Formula; Case; Theory; Remark; log10 of the elementary-step rate constant in s⁻¹ from the adsorbed state at T = 25 °C; log10 of the elementary-step rate constant in s⁻¹ from the adsorbed state at T = 250 °C; log10 of the elementary-step rate constant in s⁻¹ from the adsorbed state at T = 600 °C
amorphous SiO2 with 4.1 × 10¹⁴ F atoms/cm²; "etch step (*O)SiF3 + HF(g) + H2O(g) → *OH + H2O(g) + SiF4(g) (HF breaking the last Si-O back bond, with H2O as the proton's relay; once the site has reacted with 1 HF), Si center with bond distances of 1.56, 1.57 and 1.57 Å to F and 1.61 Å to O before reaction, 1.61 Å bond cleaved, 1.45 nm² simulation cell"; transition-state theory on rev-vdW-DF2//r²SCAN+rVV10; "r2SCAN+rVV10 missed its lab check on barriers; one patch of a glass that a learned potential made; one site of one small amorphous model; the products lie above the transition state; the saddle may be that of another motion; the surface is metastable, as it has a lower form"; 3.4; 6.8; 8.5